Calculated properties

At the HSE12 level, Al3PAs2(100) [I-4m2, #119] (6.0 Å slab) shows a theoretical smallest direct gap of 1.339 eV.

According to PBEsol+DMFT, Mn6GeSn [Pm-3, #200] has a largest persistent d-electron local moment in the paramagnet of 3.433 Bohr magnetons and a highest instantaneous on-site magnetic moment of the d electrons of 3.605 Bohr magnetons.

According to LDA, Ge substituting for As in BaMn2PAs [I4mm] (1 in 5) (remark: doubtful: the cells may be in different spin or electronic states, so their differences needn't come from the stated change) has a near-Fermi-level density of states (DOS, window half-width ≈ 0.4 eV) of 0.771 states/eV per atom.

According to r2SCAN, LiCdInTe2Se [P1] has a θD from the mean sound velocity of 172.4 K.

At the PBEsol level, As_Te in Cu3VS3Te [R3m, #160] (sublattice concentration 1/4) shows a ΔE_sub of 1.02 eV.

At the SevenNet-0 (machine-learned potential) level, neutral H_i in LiBa4Ta3O12 [Im-3m, #229] (40-atom supercell, elemental reference states) shows an energy of formation of 0.36 eV.

At the PET-MAD-S 1.6 (machine-learned potential) level, ScHf4Rh5 [P4/mmm, #123] shows an isotropic shear modulus μ (Hill approximation) of 27.37 GPa, a Young's modulus (Voigt–Reuss–Hill average) of 77.41 GPa, a second-order elastic constant C11 of 170.0 GPa, a second-order elastic constant C12 of 138.8 GPa, a second-order elastic constant C13 of 142.0 GPa and a second-order elastic constant C33 of 169.6 GPa.

At the HSE06 level, neutral Yb_Mn in Yb2MnS4 thiospinel (28 atoms per supercell) (remark: 4f moments left out) shows a cell spin magnetic moment of 14.98 Bohr magnetons and a maximum local spin moment of 4.360 Bohr magnetons.

At the v2-sregTM level, CrPtNi3(100) [C2/m, #12] (19.0 Å slab) shows a work function of 4.55 eV.

According to MACE-MPA-0 (machine-learned potential), IrSi(100) [P21/c, #14] (12.6 Å slab) has a surface energy σ of 1.67 J/m².

At the PBEsol level, Cl_Se in Rh2AgSe4 [I41/amd, #141] (sublattice concentration 1/16) shows a ΔE_sub of -0.19 eV.

At the r2SCAN level, CaMgN12 [F222] shows an avg. distance from Mg to its 8 NNs of 2.402 angstrom.